Calculated properties

## MgSiO3 (magnesium metasilicate) (R3c)
rigid-ion Morse (force field) results
elastic stiffness coefficient c44: 77.20 GPa
VRH Poisson's ratio: 0.305
polycrystalline longitudinal sound velocity: 9.418 km/s
transverse sound velocity vt of the polycrystalline aggregate: 4.987 km/s
Debye characteristic temperature from elastic data: 801.0 K
measured: MgSiO3 (enstatite, Pbca): Debye temperature = 731 K (298 K, from elastic constants, from room-temperature elastic moduli); MgSiO3 (orthorhombic): Poisson's ratio = 0.216 (single crystal, 298 K, Hill average from single-crystal elastic constants, Brillouin scattering); MgSiO3 (perovskite, Pnma): longitudinal speed of sound = 10.94 km/s (298 K), transverse speed of sound = 6.53 km/s (298 K)

## Si3CGe2 (Cm), As substituting for C (site 2 of 2), 1 in 6
r2SCAN meta-GGA results
length of lattice vector a: 13.71 Å
length of lattice vector b: 3.708 Å
c lattice constant: 8.660 Å
⟨d⟩ from the doped site to its 4 NNs: 2.411 Å
per-atom volume change ΔV/V0: 4.047 %

## Co (cobalt) (Fm-3m), (111) surface, 12.2 Å film
GGA-PBEsol results
remark: doubtful: it includes the strain energy of another functional's geometry
γ_surf: 2.40 J/m²
measured: Co (Fm-3m): mean surface energy = 2.282 J/m² (high temperature, near melting point)

## (100) MgZnO2 surface (Pmn2_1), 8.2 Å film
GGA-PBE results
remark: doubtful: it includes the strain energy of another functional's geometry
γ_surf: 1.31 J/m²

## SnGeSi2O8 (Immm), Ga_Sn, 1 in 4
GGA-PBEsol results
energy of substitution: 0.34 eV

## (11-20) InGaP2 surface (P3m1), 6.0 Å film
LAK results
VBM depth below vacuum: 5.83 eV

## chalcopyrite AgGaS2 (I-42d), (110) surface, 6.0 Å film
PBE+D3(BJ) results
remark: doubtful: it includes the strain energy of another functional's geometry
γ_surf: 0.62 J/m²

## B4N3P (R-3m), ultrathin sheet, 1 layer
r2SCAN+D3(BJ) results
energy of cleavage: 0.29 J/m²

## Ga3Al2As5 (R3m)
MACE-MPA-0+D3(BJ) (machine-learned potential) results
ΔHf: -0.36 eV/atom

## D023 zirconium trialuminide, V_Zr^×, 40-atom cell, Al-rich
PET-OMAD-S (machine-learned potential) results
E_f: 0.63 eV

## (001) IrPtSi2 surface (P2_1/m), 12.2 Å film
optB86b-vdW results
remark: doubtful: it includes the strain energy of another functional's geometry
γ_surf: 2.19 J/m²

## Sn2ZrTiS8 (P2/m)
GGA-PBE results
electronic density of states near the Fermi level (within about 0.4 eV): 0.167 states/eV per atom

## SnSiO4 (Cmmm), V_O^× (4-fold site), 24-atom cell
GGA-PBEsol results
computed maximum gap around the Fermi energy: 2.284 eV
computed occupied-unoccupied gap: 2.284 eV

## (010) HfTiSi4 surface (Amm2), 7.2 Å film
GGA-PBE results
vacuum work function: 4.52 eV

## (11-20) delta-tungsten mononitride surface (P-6m2), 10.0 Å film
GGA-PBE results
vacuum work function: 4.45 eV
measured: WN (phase not stated): work function = 5 eV

## NbV3O8 (P2/m)
GGA-PBEsol results
electronic density of states near the Fermi level (within about 0.4 eV): 0.476 states/eV per atom
spin polarization ratio near the Fermi energy: 90.89 %
maximum local spin moment: 1.466 μB

## PtCu4, (001) thin film, about 13 Å thick ({110} on the underlying cubic axes), with Ag for the outermost Cu
WC results
vacuum work function: 4.08 eV

## zinc-blende GaN (F-43m), (110) surface, 15.9 Å film
GGA-PBEsol results
γ_surf: 1.94 J/m²

## BaH2 (Pnma)
r2SCAN meta-GGA results
ΔHf: -0.64 eV/atom
measured: formation enthalpy = -171.5 kJ/mol (orthorhombic, 298 K)

## (010) W3Mo2 surface (Fmmm), 6.7 Å film
GGA-PBEsol results
electronic density of states near the Fermi level (within about 0.2 eV): 0.960 states/eV per atom

## YGaAlN3 (P21), (100) surface, 15.3 Å film
GGA-PBE results
average nearest-neighbor distance ⟨dNN⟩: 1.953 Å
slab thickness d between the centres of the outermost atoms: 13.75 Å
shortest interatomic distance: 1.819 Å

## Ta5NbN3 (Cm)
GGA-PBE results
electronic density of states near the Fermi level (within about 0.4 eV): 0.382 states/eV per atom
ΔE_mix vs. P-31m Nb2N and P-31m Ta2N: -2.759 meV atom⁻¹

## (11-20) Sn2CGe surface (R3m), 7.9 Å film
GGA-PBE results
EA: 4.03 eV

## ScInO3 (R32)
SevenNet-l3i5 (machine-learned potential) results
ΔHf: -2.53 eV/atom

## Ge2Si3 (R3m), V_Si^× (site 6 of 6), 40-atom cell
GGA-PBE results
average outward relaxation of the first-neighbor shell around the defect: -0.110 Å
largest host-atom relaxation distance: 0.347 Å

## GeSn4 (C2/m)
GGA-PBE results
electronic density of states near the Fermi level (within about 0.4 eV): 0.100 states/eV per atom

## SnGeSe2 (P2_1/m), ultrathin sheet, 2 layers
PBE0@PBE results
computed lowest direct band-gap energy E_dir: 1.970 eV

## Sb2Se2Te (R3m), sheet, 2 layers
optB88-vdW results
remark: doubtful
EA: 5.21 eV

## stannite CCdTS (I-42m), Mg_Cu, 25% Mg
r2SCAN meta-GGA results
length of lattice vector a: 5.656 Å
c lattice constant: 11.15 Å
⟨d⟩ from the doped site to its 4 NNs: 2.452 Å
per-atom volume change ΔV/V0: 5.168 %

## (11-20) WMoC surface (P3m1), 7.6 Å film
GGA-PBEsol results
electronic density of states near the Fermi level (within about 0.2 eV): 0.724 states/eV per atom

## Fe4Ni (I4/m), (110) surface, 13.5 Å film
GGA-PBE results
electronic density of states near the Fermi level (within about 0.2 eV): 1.052 states/eV per atom
spin polarization ratio near the Fermi energy: -63.76 %
maximum local spin moment: 2.932 μB

## Mo4Se7Te (P3m1), neutral Te-on-Mo antisite (site 4 of 4), 48-atom cell
PBE+D3(BJ) results
average outward relaxation of the first-neighbor shell around the defect: 0.194 Å
largest host-atom relaxation distance: 0.394 Å